With HSE06, we obtain for the Moᵢ defect in Bi₃SbTe₆ [R3̄m] (ordered phase of the alloy) a nearest-neighbour Mo–Te distance, charge state +3 of 2.82 Å, a nearest-neighbour Mo–Sb distance, charge state +2 of 2.75 Å, a nearest-neighbour Mo–Sb distance, charge state +1 of 2.74 Å and a nearest-neighbour Mo–Sb distance, charge state 0 of 2.62 Å.